formula, system, theory, remark, result
acid hydrolysis of the Y–O bond in the Y2O3 cluster model Y(OH)2(H2O)-OY(OH)2(H2O) by aqueous H3O⁺, "hydrolysis reaction, 3 additional explicit waters, etchant concentration 1 mol/L", r2SCAN-D4/SMD//B3LYP-D4, "this method missed its lab check; includes the metal's uptake of water; the metal may hold too few waters; forms with a further bridge, which can be much lower, were left out", Gibbs free energy of the reactant complex relative to the separated reactants at 25 °C -120.0 kJ mol⁻¹; Gibbs free energy of activation for Y–O bond cleavage at 25 °C relative to the separated reactants -72.9 kJ mol⁻¹; free energy of the product complex with respect to the isolated reactants at 25 °C -86.6 kJ mol⁻¹
the aqueous oxidation of the Si-Si bond of SiH3-SiH3 (a cluster model of silicon) by H2O2 with F⁻, "3 further explicit waters, etchant at 1 mol/L, its parts already together, multistep oxidation", ωB97M-V/SMD//B3LYP-D4, this method missed its lab check, "Gibbs free energy of the reactant complex relative to the separated reactants at 25 °C 23.1 kJ mol⁻¹; G_rel of the 1st TS (Si–O formation with 2-fold H transfer, 25 °C, separated reactants as reference) 71.6 kJ mol⁻¹; ΔG of the adduct intermediate with respect to the separate reactants at 25 °C 69.0 kJ mol⁻¹; G_rel of TS2 (Si–O formation + Si–Si scission + O–O scission + H transfer, 25 °C, zero at isolated reactants) 101.5 kJ mol⁻¹; free energy of the product complex with respect to the isolated reactants at 25 °C -489.1 kJ mol⁻¹"
the aqueous oxidation of the Ge-Ge bond of Ge(GeH3)3-GeH3 (a cluster model of germanium) by peracetic acid, "3 further explicit waters, etchant at 1 mol/L, one-step oxidation", r2SCAN-D4/SMD//B3LYP-D4, this method missed its lab check, "Gibbs free energy of the reactant complex relative to the separated reactants at 25 °C 27.6 kJ mol⁻¹; Gibbs energy of the transition state relative to the separated reactants (2 Ge-O bonds form, Ge-Ge breaks and O-O breaks, 25 °C) 94.1 kJ/mol; free energy of the product complex with respect to the isolated reactants at 25 °C -308.6 kJ mol⁻¹"
the aqueous cleavage of the Sc-O bond of Sc(OH)F(H2O)-OSc(OH)2(H2O) (a cluster model of Sc2O3) by HF with H3O⁺, "3 further explicit waters, etchant at 1 mol/L, its parts already together, a path on which the metal first binds the new group", ωB97M-V/SMD//B3LYP-D4, "this method missed its lab check; includes the metal's uptake of water; the metal may hold too few waters; forms with a further bridge, which can be much lower, were left out", "Gibbs free energy of the reactant complex relative to the separated reactants at 25 °C -153.6 kJ mol⁻¹; Gibbs free energy of the first transition state (Sc-F bond formation) relative to the separated reactants at 25 °C -149.5 kJ mol⁻¹; ΔG(separated reactants → intermediate) at 25 °C, with the bond still intact and a new ligand other than water on the metal -206.0 kJ mol⁻¹; ΔG of TS2 vs. separated reactants (Sc–O cleavage, 25 °C) -153.3 kJ mol⁻¹; free energy of the product complex with respect to the isolated reactants at 25 °C -189.1 kJ mol⁻¹"
"Si(GeH3)3–GeH3 + H2O (aqueous Si–Ge cleavage, SiGe cluster model)", "in neat water with 3 additional explicit waters, direct route without adduct formation", ωB97M-V/C-PCM//B3LYP-D4, this method missed its lab check, "Gibbs free energy of the reactant complex relative to the separated reactants at 25 °C 34.8 kJ mol⁻¹; ΔG of the intermediate vs. separated reactants (bond broken, new group bound to the center, 25 °C) 130.8 kJ mol⁻¹; Gibbs free energy change from the isolated reactants to the second transition state (involving 2 H transfers) at 25 °C 130.0 kJ mol⁻¹; free energy of the product complex with respect to the isolated reactants at 25 °C -8.6 kJ mol⁻¹"
the aqueous cleavage of the Y-O bond of Y(OH)F(H2O)-OY(OH)2(H2O) (a cluster model of Y2O3) by water, "3 further explicit waters, in pure water, hydrolysis", LC-ωPBE-D3(BJ)/SMD//B3LYP-D4, "this method missed its lab check; includes the metal's uptake of water; the metal may hold too few waters; forms with a further bridge, which can be much lower, were left out", Gibbs free energy of the reactant complex relative to the separated reactants at 25 °C -69.1 kJ mol⁻¹; Gibbs free energy of activation for Y–O bond cleavage at 25 °C relative to the separated reactants -27.0 kJ mol⁻¹; free energy of the product complex with respect to the isolated reactants at 25 °C -43.9 kJ mol⁻¹
the aqueous cleavage of the B-F bond of [B(OH)F2-F]⁻ by water, "3 further explicit waters, in pure water, dissociative path", r2SCAN-D4/SMD//B3LYP-D4, this method missed its lab check, "Gibbs free energy of the reactant complex relative to the separated reactants at 25 °C 10.3 kJ mol⁻¹; intermediate-state free energy ΔG measured from the separate reactants at 25 °C (bond ruptured, nothing bound in its place) 73.3 kJ mol⁻¹; free energy of the product complex with respect to the isolated reactants at 25 °C 27.6 kJ mol⁻¹"
oxidation of the Ge–Si bond in SiGe (modeled by the cluster GeH2(SiH3)-SiH3) by H2O2 combined with HCl in aqueous solution, "3 additional explicit water molecules, 1 M preassociated etchant, single-step oxidation", ωB97M-V/C-PCM//B3LYP-D4, this method missed its lab check, "Gibbs free energy of the reactant complex relative to the separated reactants at 25 °C 37.3 kJ mol⁻¹; Gibbs energy of the transition state relative to the separated reactants (Ge-O forms, Si-O forms, Ge-Si breaks, O-O breaks and H transfer, 25 °C) 144.2 kJ/mol; free energy of the product complex with respect to the isolated reactants at 25 °C -425.1 kJ mol⁻¹"
"the aqueous cleavage of the Si-C bond of Si(OH)3-C2H5 (a cluster model of a low-k film, as made or after a plasma) by F⁻", "3 further explicit waters, etchant at 1 mol/L, associative path", PBE0-D3(BJ)/SMD//B3LYP-D4, this method missed its lab check, Gibbs free energy of the reactant complex relative to the separated reactants at 25 °C 14.4 kJ mol⁻¹; Gibbs free energy of the first transition state (Si-F bond formation) relative to the separated reactants at 25 °C 62.5 kJ mol⁻¹; ΔG of the adduct intermediate with respect to the separate reactants at 25 °C 57.0 kJ mol⁻¹; Gibbs free energy change ΔG on going from the separated reactants to the second TS (Si–C scission and hydrogen transfer) at 25 °C 167.7 kJ mol⁻¹; free energy of the product complex with respect to the isolated reactants at 25 °C -62.5 kJ mol⁻¹
aqueous Si-O scission with H2PO4⁻ as the etching species (Si(OSiH3)(OH)2-OSiH3 cluster for SiO2), "3 additional explicit water molecules, 1 M etchant, associative mechanism", PBE0-D3(BJ)/SMD//B3LYP-D4, this method missed its lab check, "Gibbs free energy of the reactant complex relative to the separated reactants at 25 °C 5.9 kJ mol⁻¹; Gibbs free energy of the first transition state (Si-O bond formation) relative to the separated reactants at 25 °C 47.9 kJ mol⁻¹; ΔG of the adduct intermediate with respect to the separate reactants at 25 °C 36.3 kJ mol⁻¹; ΔG_TS2 (Si-O breaking + H transfer, T = 25 °C, relative to the free reactants) 53.9 kJ mol⁻¹; free energy of the product complex with respect to the isolated reactants at 25 °C 5.7 kJ mol⁻¹"
Si–O bond cleavage in Si(OSiH3)2F-OSiH3 (SiO2 cluster model) by HF with HCl in aqueous solution, "with 3 extra water molecules treated explicitly, 1 mol L⁻¹ preassembled etchant, via an associative pathway", LC-ωPBE-D3(BJ)/SMD//B3LYP-D4, this method missed its lab check, "Gibbs free energy of the reactant complex relative to the separated reactants at 25 °C 26.5 kJ mol⁻¹; Gibbs energy of activation for TS1 measured from the separated reactants (Si-F formation and H transfer, 25 °C) 65.3 kJ mol⁻¹; G_rel of the 1st intermediate (adduct, T = 25 °C, referenced to separated reactants) 53.4 kJ mol⁻¹; free energy of the hydrogen-transfer transition state TS2 with respect to the isolated reactants at 25 °C 53.2 kJ mol⁻¹; relative Gibbs energy of the adduct INT2 (25 °C, separated reactants as zero) 49.2 kJ mol⁻¹; free energy of the product complex with respect to the isolated reactants at 25 °C 32.0 kJ mol⁻¹"
Si–Ge oxidation reaction between HO2⁻ and the Si(GeH3)2(OH)–GeH3 molecular cluster model of SiGe in aqueous solution, "explicit solvation by 3 extra waters, 1 molar etchant, oxidation in more than one elementary step", r2SCAN-D4/SMD//B3LYP-D4, this method missed its lab check, "Gibbs free energy of the reactant complex relative to the separated reactants at 25 °C -21.1 kJ mol⁻¹; Gibbs free energy of the first transition state (Si-O bond formation) relative to the separated reactants at 25 °C 21.2 kJ mol⁻¹; ΔG of the adduct intermediate with respect to the separate reactants at 25 °C -4.0 kJ mol⁻¹; free energy of the second transition state (formation of the Ge-O bond, cleavage of the Si-Ge and O-O bonds and hydrogen transfer) with respect to the isolated reactants at 25 °C -17.7 kJ mol⁻¹; free energy of the product complex with respect to the isolated reactants at 25 °C -443.8 kJ mol⁻¹"
HF/H3O⁺-mediated cleavage of the Zr–N bond in aqueous solution (oxidised zirconium nitride surface modelled as a ZrF3-NHZr(OH)3 cluster), "route starting with metal binding of the new group, in 1 M pre-associated etchant with 3 extra explicit solvent waters", LC-ωPBE-D3(BJ)/SMD//B3LYP-D4, "this method missed its lab check; includes the metal's uptake of water; the metal may hold too few waters; forms with a further bridge, which can be much lower, were left out", "Gibbs free energy of the reactant complex relative to the separated reactants at 25 °C -205.3 kJ mol⁻¹; Gibbs free energy of the first transition state (Zr-F bond formation) relative to the separated reactants at 25 °C -174.4 kJ mol⁻¹; ΔG(separated reactants → intermediate) at 25 °C, with the bond still intact and a new ligand other than water on the metal -241.3 kJ mol⁻¹; ΔG_TS2 (Zr-N breaking + H transfer, T = 25 °C, relative to the free reactants) -174.9 kJ mol⁻¹; free energy of the product complex with respect to the isolated reactants at 25 °C -279.6 kJ mol⁻¹"
aqueous-phase acidic hydrolysis of the silicon–nitrogen bond by H3O⁺ in silicon nitride modeled as the Si(OH)3-NH2 cluster, "2 additional explicit water molecules, 1 M etchant, associative mechanism", LC-ωPBE-D3(BJ)/SMD//B3LYP-D4, this method missed its lab check, Gibbs free energy of the reactant complex relative to the separated reactants at 25 °C -18.7 kJ mol⁻¹; Gibbs free energy of the first transition state (Si-O bond formation) relative to the separated reactants at 25 °C -10.3 kJ mol⁻¹; ΔG of the adduct intermediate with respect to the separate reactants at 25 °C -26.6 kJ mol⁻¹; Gibbs free energy of TS2 (Si–N bond cleavage with 4 H transfers) relative to the separated reactants at 25 °C 9.9 kJ mol⁻¹; free energy of the product complex with respect to the isolated reactants at 25 °C -82.1 kJ mol⁻¹
"aqueous oxidation of the Si-H bond of Si(OH)-H on an edge of a ten-atom cage cut from silicon and capped with H, as on a (100) face (a cluster model of silicon) by HO2⁻", "explicit solvation by 3 extra waters, 1 molar etchant, oxidation in more than one elementary step", PBE0-D3(BJ)/SMD//B3LYP-D4, this method missed its lab check, "Gibbs free energy of the reactant complex relative to the separated reactants at 25 °C -16.9 kJ mol⁻¹; Gibbs free energy of the first transition state (Si-O bond formation) relative to the separated reactants at 25 °C 29.1 kJ mol⁻¹; ΔG of the adduct intermediate with respect to the separate reactants at 25 °C 5.3 kJ mol⁻¹; second transition-state free energy at 25 °C for oxygen–hydrogen bond formation with hydrogen transfer and cleavage of the Si–H and O–O bonds, referenced to infinitely separated reactants 34.7 kJ mol⁻¹; free energy of the product complex with respect to the isolated reactants at 25 °C -448.4 kJ mol⁻¹"
reaction of HCl with SiF3–OSi(OH)3 (model compound for SiO2) that cleaves the Si–O linkage in aqueous solution, "with 3 extra water molecules treated explicitly, 1 mol L⁻¹ preassembled etchant, via an associative pathway", PBE0-D3(BJ)/SMD//B3LYP-D4, this method missed its lab check, "Gibbs free energy of the reactant complex relative to the separated reactants at 25 °C 13.0 kJ mol⁻¹; Gibbs energy of the first transition state relative to the separated reactants (Si-Cl forms and Si-O forms, 25 °C) 78.3 kJ/mol; G_rel of the 1st intermediate (adduct, T = 25 °C, referenced to separated reactants) 57.9 kJ mol⁻¹; relative Gibbs energy of the adduct INT2 (25 °C, separated reactants as zero) 57.3 kJ mol⁻¹; ΔG(separated reactants → Si-O cleavage TS3) at 25 °C 74.7 kJ mol⁻¹; free energy of the product complex with respect to the isolated reactants at 25 °C 59.8 kJ mol⁻¹"